Calculated properties

According to r2SCAN+rVV10, the band of the Si-O stretch of OH bonded to Si (mixed with the motion of the slab's own bonds; bend of OH bonded to Si; 5 modes per cell) at the reacting site before the step O-Ru(C5H5)(CO)2* + H2O → O-Ru(OH)(CO)2* + CpH (earlier: RuCpEt(CO)2 binds at O-H and loses Et as C2H6) on α-cristobalite SiO2(101) with a single-silanol density of 4.9 nm⁻² (1.6 nm² cell) (remark: such values missed their lab check in r2SCAN+rVV10) has a ν̃_harm of the band's lowest-wavenumber component of 889 cm⁻¹ and an ω_harm (highest mode of the band) of 954 cm⁻¹.
According to LAK on r2SCAN geometries, a Ga atom (bonded to 5 O; to 4 O without the defect; 3.23 Å from the defect) at interstitial H (charge -1; as a hydroxyl; nearest metals Ga at 2.4 Å, Ga at 2.6 Å, Ga at 2.7 Å, Zn at 3.0 Å and Ga at 3.2 Å) in amorphous Ga-Zn mixed oxide with a molar Ga-to-Zn ratio of 5:1 (remark: such values missed their lab check; a learned potential made the glass; metals trap two of the electrons) has a ⁷¹Ga QCC (C_Q) of -17.4 MHz.